Computed values

PdCo [R-3m, rhombohedral]
functional: vdW-DF-cx
remark: not the ground state
net moment: 0.00 μB/atom
measured: PdCo (Fm-3m): saturation moment per atom = 1.16 μB (extrapolated to 0 K and infinite field, magnetic induction)

CdHgSSe [Pmm2], +2.4% biaxial strain in the (001) plane
functional: HSE06 hybrid DFT
theoretical band gap: 0.79 eV